Computed values

[r2SCAN with independent particles and HSE06's gap] delafossite LaCuO₂ (space group #166): V_d = 17.3, difference in optical absorption threshold between polarizations = 0.13 eV, independent-particle electronic dielectric constant = 4.16, theoretical maximum solar cell efficiency for a film 500 nm thick = 0.0 %, linear absorption coefficient at a wavelength of 589 nm = 0.00 per μm
[phonons at Γ and the response to a field (r2SCAN+rVV10)] alpha-As₂Te₃: relative permittivity ε_r (static, AMSET input) = 90.2, effective polar optical phonon energy = 16 meV
[r2SCAN] Ti₅Ge₂C₃ (space group #166): formation enthalpy = -0.9 eV atom⁻¹
[r2SCAN] Lu3ScO6 (space group R-3): net spin moment = 0.0 μB/atom
[r2SCAN+rVV10] (0001)-oriented ZnGeTeO₆ surface (space group #149): surface energy = 0.8 J/m^2
[r2SCAN] HfSb₂ (space group #129): spectral width of the hyperbolic region = 0.00 eV, CIELAB chroma = 5, CIE 1976 lightness (L*) = 80, CIELAB a* = -1, b* = 5, smallest principal plasma frequency ħω_p = 2.35 eV
[r2SCAN+rVV10] HgTe₂O₂F₁₀ (space group #15): calculated density = 5.06 g/cm³, energy relative to competing phases = -11 meV/atom, atomisation energy per atom = 3.27 eV atom⁻¹
[Boltzmann equation in r2SCAN+rVV10] Tl₂P₂S₆ (space group #71): r2SCAN BTE coherent share of κ_lat at 300 K = 22.54 %, anisotropy factor κ_lat(max)/κ_lat(min) at T = 300 K from the BTE with the r2SCAN meta-GGA = 1.44, lowest directional κ_L at 300 K (r2SCAN, phonon BTE) = 0.37 W/(m·K), mean relative phonon linewidth at 300 K (BTE, r2SCAN) = 7.38 %, direction-averaged lattice contribution to the thermal conductivity at 300 K from Boltzmann transport theory at the r2SCAN level = 0.46 W/(m·K)
[r2SCANh] Hg₂GeSiP₄ (space group #82): formation enthalpy = -0.1 eV atom⁻¹
[r2SCAN] CeTh₃O₈ (space group #166): lattice contribution to the thermal conductivity at 300 K, maximized over direction (Boltzmann equation, r2SCAN functional) = 10.45 W/(m·K)
[r2SCAN] Sc₃SeS₂ (space group #194): modulus of rigidity (G) = 55 GPa, E-modulus = 141 GPa
[r2SCAN] Bi5S7 (space group C2/m): volume per atom = 26 A^3/atom
[phonons at Γ and the response to a field (r2SCAN+rVV10)] Cd₂ZnTe₂Se (space group #36): relative permittivity ε_r (static, AMSET input) = 10.2, effective polar optical phonon energy = 23 meV
[strained cells' levels (r2SCAN, without spin-orbit coupling)] BeSiSb2 (space group I-42d): hole deformation potential Ξ_h = 2.5 eV
[r2SCAN] ZrTi3N (space group Cmcm), (001) surface: vacuum work function = 3.7 eV
[r2SCAN] Y₂GaSe (space group #63): modulus of rigidity (G) = 51 GPa, E-modulus = 126 GPa
[HSE06] Rh2UO6 (space group P42/mnm): volume per atom = 12 A^3/atom
[Meep, on r2SCAN+D4] Sb8Te3 (space group R-3m): wire-grid PER at 193 nm = 8.3 dB, wire-grid transmission for the passed polarisation at 193 nm = 22 %
[r2SCAN] La₃Ge₂Cl (space group #71): calculated density = 5.56 g/cm³, energy relative to competing phases = -15 meV/atom, atomisation energy per atom = 4.89 eV atom⁻¹, density of states at the Fermi level = 0.18 per eV per atom
[r2SCAN+rVV10] α-cristobalite SiO2 (space group P41212): calculated density = 2.47 g/cm³, energy relative to competing phases = 16 meV/atom, atomisation energy per atom = 6.54 eV atom⁻¹ [measured: density 2.26 g/cm³ (cristobalite, X-ray density, phase in fly ash sintered at 1200 C, X-ray diffraction), cohesive energy 6.4 eV per atom (α-cristobalite)]
[r2SCAN] LiH₂PO₃ (space group #33): net spin moment = 0.0 μB/atom
[r2SCAN] sphalerite ZnTe: λ (r2SCAN, 0.05 holes/atom) = 0.201, logarithmic average phonon frequency ω_log at 0.05 holes per atom in r2SCAN = 9.2 meV, r2SCAN-based critical temperature for superconductivity in anisotropic theory under p-type doping of 0.05 holes per atom = 0.0 K, r2SCAN superconducting transition temperature at a doping of 0.05 holes per atom = 0.0 K
[r2SCAN] Y₄CuTe₃ (space group #65): volume per atom = 28 A^3/atom
[r2SCAN+U] NiAs₂O₄ (space group #135): calculated density = 4.70 g/cm³, energy relative to competing phases = -39 meV/atom